Computed values

| crystal | symmetry | case | functional | density of states within about 0.4 eV of the Fermi level [states/eV per atom] |
|---|---|---|---|---|
| MoGeSi | I4mm | - | DFT (LDA) | 0.199 |
| actinium dihydride (AcH2) | Fm-3m | F_H, substituted fraction x = 1/32 | r2SCAN+D3(BJ)-ATM | 0.276 |